Computed values

Ba3Ta2VO9 [P-3m1] was studied in r²SCAN, where its volume equals 13.6 Å³/atom.
Cs2PbO3 [Cmcm] was studied in HSE06, where its computed E_g equals 2.92 eV.
Ti4GaC3Sb [R3m] was studied in r²SCAN, where its modulus of rigidity equals 107 GPa and its Young modulus equals 263 GPa.
Within r²SCAN, Sc8ThGe2S8 [P2/m] is found to have an energy above the convex hull of competing phases of 33 meV atom⁻¹ and a total DOS at the Fermi energy of 0.33 per eV per atom.
galena (PbS) [Fm-3m] was studied in a search for surface states (r2SCAN+rVV10), where its computed extension of empty surface states into the gap from the conduction band edge equals 0.00 eV, its computed extension of filled surface states into the gap from the valence band edge equals 0.00 eV and its computed energy range of the band gap covered by surface states equals 0.00 eV.
Within r2SCAN+rVV10, against HSE06's band edges, the point defect H_i in HgZn2BeTe4 [I-42m] is found to have a defect donor level below the conduction band edge of 1.05 eV, an acceptor ionization energy ΔE_A from the valence band edge of 0.95 eV, a depth ΔE of the deepest defect level from the closer of E_c and E_v of 0.95 eV and a formation energy of interstitial H⁺ with the Fermi level at the valence band maximum of 1.14 eV.
Yb4ZrN4 [P2/m] was studied in r²SCAN, where its computed E_g equals 0.00 eV.
ZrTa2 [P63/mmc] was studied in r²SCAN, where its magnetic moment per atom equals 0.00 Bohr magnetons per atom.
Ge(SO4)(SeO3) [P-3] was studied in r2SCAN+rVV10, where its modulus of rigidity equals 32 GPa and its Young modulus equals 76 GPa.
Within r²SCAN, Ba2Y2Sc6Zn2In2O3 [I4/mmm] is found to have a volume of 22.1 Å³/atom.
A (221)-oriented surface of ScCo2Sb [Fm-3m] was studied in r²SCAN, where its surface energy σ equals 1.76 J m-2.
Within r²SCAN, a (0001)-oriented surface of NiPt4 [R-3m] (slab: large) is found to have a r²SCAN adsorption energy of H2O of -0.36 eV.
A (001)-oriented surface of TiBi2 [Fddd] (slab: large) was studied in r²SCAN, where its adsorption energy E_ads of H at the r2SCAN level equals -0.43 eV, its adsorption energy E_ads of N at the r2SCAN level equals -1.38 eV and its r²SCAN adsorption energy difference ΔE_H* − ΔE_N* equals 0.96 eV.
chalcopyrite BeCN2 [I-42d] was studied in r²SCAN, where its r2SCAN high-frequency relative permittivity equals 4.59.
SnV2Br6 [P-1] was studied in r2SCAN+rVV10, where its compression modulus equals 19 GPa.
Within r²SCAN, the (311) surface of Ba2GaSbO6 [Fm-3m] is found to have a surface energy σ of 1.15 J m-2.